[DFT (r2SCAN)] PbO, sheet, +1.2% uniaxial strain in its plane, at right angles to a shortest lattice vector: effective mass of electrons = 0.43 mₑ
[r²SCAN+rVV10] indium(III) oxide (space group #152), -0.5% biaxial strain in the (11-20) plane: effective mass of electrons = 0.14 mₑ [observed: unstrained In2O3 (cubic, Ia-3): electron mass 0.3 m_e]
[CHGNet 0.3.0 (machine-learned potential)] fluorite-type cobalt disilicide, +1.2% biaxial strain in the (001) plane: wavenumber of the lowest-lying optical phonon at the Brillouin zone centre (negative if imaginary) = 29.10 cm^-1
[SevenNet-l3i5 (machine-learned potential)] Pb2GeSiO8 (space group #82) (remark: without LO-TO splitting): maximum zone-center phonon frequency (no LO-TO splitting) = 807 cm^-1